First-principles data

crystal	system	functional	remark	result
hydroxylated m-HfO2(-111) (2.3 terminal OH/nm², 2.3 bridging OH/nm²)	MoF6 adsorbed, 1.31 nm² supercell, gas pressure 10 Pa	transition-state theory on rev-vdW-DF2//r²SCAN+rVV10	not checked against measurements; includes a rearrangement of the surface; the adsorbed molecule has a nearly broken bond; the reference surface relaxed to a lower form	log10 of the fractional coverage of physisorbed or chemisorbed intact molecules in equilibrium with the gas at 250 °C, not counting reactions 0.0
bare W(110)	MoCl5 adsorbed on a full inhibitor layer of (3-aminopropyl)triethoxysilane (bound by APTES → SiC7H18NO2* + C2H5O*; 1.3 per nm²), less one molecule per cell,, 1.48 nm² cell, gas at 10 Pa	transition-state theory on r²SCAN+rVV10	not checked against measurements; with estimated vibrations	log10 of the fractional coverage of physisorbed or chemisorbed intact molecules in equilibrium with the gas at 400 °C, not counting reactions 0.0
amorphous SiO2 with 4.1 OH per nm²	bis(cyclopentadienyl)nickel adsorbed on a full inhibitor layer of (dimethylamino)trimethylsilane (bound by SiMe3(NMe2) + H* → SiC3H9* + C2H7N; 2.8 per nm²), less one molecule per cell,, 1.45 nm² cell, gas at 10 Pa	transition-state theory on r²SCAN+rVV10	not checked against measurements; one patch of a glass that a learned potential made; the slab has a lower form; with estimated vibrations	log10 of the fractional coverage of physisorbed or chemisorbed intact molecules in equilibrium with the gas at 250 °C, not counting reactions -6.5
Ru(0001) (clean surface)	tricarbonyl(trimethylenemethane)ruthenium adsorbed on a full inhibitor layer of imidazole (bound by imidazole → C3H3N2* + ½ H2; 4.4 per nm²), 1.57 nm² supercell, gas pressure 10 Pa	transition-state theory on optB88-vdW//r²SCAN+rVV10	not checked against measurements; with estimated vibrations	log10 of the fractional coverage of physisorbed or chemisorbed intact molecules in equilibrium with the gas at 250 °C, not counting reactions -7.0